r2SCAN gives a Zn atom (neighbours O at 1.98, 2.09 and 2.10 Å; H at 1.75 Å; nearest metal Ga at 2.74 Å; 1.68 Å from the defect) at an O vacancy holding one H (charge 0; as H on metal; the missing O was bonded to 2 Ga and 1 Zn; nearest metals Zn at 1.7 Å, Ga at 2.1 Å, Ga at 2.1 Å, Ga at 3.4 Å and Zn at 3.4 Å) in amorphous gallium-zinc oxide (1:2 Ga:Zn) (remark: not checked against measurements; a learned potential made the glass; it may ionize in a larger cell; the isotropic part lacks core polarization; this form is never the stable one in HSE06) an isotropic ⁶⁷Zn hyperfine coupling of 39.7 MHz, a principal ⁶⁷Zn hyperfine value (smallest in size) of 34.5 MHz, a principal ⁶⁷Zn hyperfine value (middle in size) of 36.9 MHz and a principal ⁶⁷Zn hyperfine value (largest in size) of 47.7 MHz.